CsRb3Zn2Pb2 (Pm) / r²SCAN shifted to the HSE06 gap / long-wavelength limit of the optical refractive index n$_∞$: 3.34 / electronic contribution to the dielectric constant: 11.1 / refractive index at 589 nm: 3.99 / zero-frequency electronic birefringence Δn(0): 0.731 / Δn(589 nm): 2.347 / direct absorption onset at α = 1 μm⁻¹: 0.89 eV
intermetallic Sc$_2$CrRe$_3$ (R$\bar{3}$m, no. 166) / r2SCAN / n(Sc 3d) per atom summed over filled states: 1.8 / DOS-weighted average of E − E$_F$ over occupied Sc 3d states: -1.75 eV / n(Cr 3d) per atom summed over filled states: 5.1 / DOS-weighted average of E − E$_F$ over occupied Cr 3d states: -1.93 eV / n(Re 5d) per atom summed over filled states: 6.0 / DOS-weighted average of E − E$_F$ over occupied Re 5d states: -2.80 eV
GaAlO3 (Pna21) / r2SCAN / mean Ga Bader volume: 7.1 Å^3 / mean Al Bader volume: 3.4 Å^3 / mean O Bader volume: 12.5 Å^3
C$_9$H$_{14}$CdN$_3$NaO$_{10}$ (P$\bar{1}$, no. 2) / r²SCAN+rVV10 / n(Cd 4d) per atom summed over filled states: 10 / occupied Cd 4d band center relative to the valence band maximum: -5.88 eV / n(C 2p) per atom summed over filled states: 2.3 / occupied C 2p band center relative to the valence band maximum: -5.14 eV / n(O 2p) per atom summed over filled states: 4.8 / occupied O 2p band center relative to the valence band maximum: -2.85 eV
barium yttrium boride (Ba$_2$YB$_{18}$) (P4/mmm, no. 123) / r2SCAN / shear modulus: 122 GPa / Young's modulus: 292 GPa / Poisson's ratio σ: 0.20 / calculated density: 4.16 g/cm3 / bulk modulus B: 161 GPa / universal elastic anisotropy index: 1.0
intermetallic YZrRu$_2$ (Fm$\bar{3}$m, no. 225) / r2SCAN / enthalpy of formation: -0.51 eV atom⁻¹
strontium scandium rhodium oxide (Sr$_2$ScRhO$_6$) (Fm$\bar{3}$m, no. 225) / r2SCAN / ⟨q$_{Bader}$⟩(Sr): 1.64 e / ⟨q$_{Bader}$⟩(Sc): 2.06 e / ⟨q$_{Bader}$⟩(Rh): 1.87 e / ⟨q$_{Bader}$⟩(O): -1.20 e
thallium cerium bromide (Tl$_3$CeBr$_6$) (P2$_1$/c, no. 14) / r²SCAN+U shifted to the HSE06 gap / long-wavelength limit of the optical refractive index n$_∞$: 1.85 / electronic contribution to the dielectric constant: 3.42 / refractive index at 589 nm: 1.89 / zero-frequency electronic birefringence Δn(0): 0.044 / Δn(589 nm): 0.048 / Abbe coefficient: 34
thallium silver osmium chloride (TlAg$_2$OsCl$_8$) (P$\bar{1}$, no. 2) / HSE06 / calculated minimum direct band gap: 0.43 eV
intermetallic Ni$_4$Pt (Imma, no. 74) / r2SCAN / mean atomic volume: 11.7 Å3/atom
intermetallic Sr$_2$Au$_3$Zn$_5$ (Ibam, no. 72) / r2SCAN / interband imaginary permittivity ε″ at 3 eV: 4.9 / interband imaginary permittivity ε″ at 5 eV: 4.7
intermetallic Hf$_2$Pd$_3$Cu$_2$ (C2/m, no. 12) / r2SCAN / NN Cu–Cu separation: 2.64 angstrom / shortest Pd–Cu distance: 2.68 angstrom / shortest Hf–Pd distance: 2.71 angstrom
KYC$_2$N$_4$ (Pbcn, no. 60) / r2SCAN / hole eff. mass (b direction): 2.5 m0 / m*$_h$,a: 5.0 m0 / hole effective mass along the c axis: 9.9 m0
intermetallic Y$_2$Cu$_3$Ga (Fmmm, no. 69) / r2SCAN / V$_{zz}$ at the Ga nucleus: 6.46 ×10²¹ V/m² / quadrupole asymmetry parameter for gallium: 0.17 / unsigned quadrupole coupling constant (QCC) of Ga: 26.7 MHz / frequency of the uppermost Ga NQR line: 13.4 MHz
lanthanum zinc aluminum germanide (LaZnAlGe$_2$) (P3m1, no. 156) / r2SCAN / n(Al 3p) per atom summed over filled states: 1.9 / DOS-weighted average of E − E$_F$ over occupied Al 3p states: -4.41 eV / n(Ge 4s) per atom summed over filled states: 1.3 / DOS-weighted average of E − E$_F$ over occupied Ge 4s states: -8.78 eV / n(Ge 4p) per atom summed over filled states: 3.3 / DOS-weighted average of E − E$_F$ over occupied Ge 4p states: -2.67 eV
strontium niobium vanadium oxide (SrNb$_2$V$_2$O$_{11}$) (Cm, no. 8) / r2SCAN / splitting of the top two valence bands: 0.07 eV
intermetallic Fe$_3$RhPd$_2$ (Cmmm, no. 65) / r2SCAN / density of states at the Fermi level: 0.77 per eV per atom
PtZnTeO$_6$ (P$\bar{3}$1c, no. 163) / r2SCAN / n(Te 5p) per atom summed over filled states: 1.2 / occupied Te 5p band center relative to the valence band maximum: -6.29 eV / n(O 2p) per atom summed over filled states: 5.0 / occupied O 2p band center relative to the valence band maximum: -3.64 eV
C$_{21}$H$_{21}$OP (R3, no. 146) / r²SCAN+rVV10 / ab-plane hole mass: 5.3 m0 / hole effective mass along the c axis: 16 m0
intermetallic LaAu$_3$Al$_3$ (Pmmn, no. 59) / r2SCAN / mean atomic volume: 19.5 Å3/atom
sodium magnesium iridium hydride (NaMgIrH$_4$) (P2$_1$/m, no. 11) / r2SCAN / hole eff. mass (b direction): 0.24 m0 / hole effective mass at 4 degrees from the crystallographic a direction: 0.88 m0 / hole effective mass at 4 degrees from the direction perpendicular to the ab plane: 3.6 m0
EuHP4O12 (P-1) / r2SCAN / valence band edge splitting ΔE$_v$ between spin channels: 0.34 eV / CBM offset between the two spin channels: 3.80 eV
Fe2Pd2Au (C2/m) / r2SCAN / calculated SOC-corrected band gap: 0.00 eV
silver magnesium aluminum telluride (AgMg$_2$AlTe$_4$) (I$\bar{4}$2m, no. 121) / r²SCAN+rVV10 / density of states effective mass for electrons: 0.18 m0 / conduction band effective density of states N$_c$ at 300 K: 1.9e+18 cm⁻³ / energy separation to the next conduction band: 0.25 eV / hole effective mass: 0.97 m0 / density-of-states mass m$_d$* for holes: 1.2 m0 / effective density of states in the valence band at 300 K: 3.4e+19 cm⁻³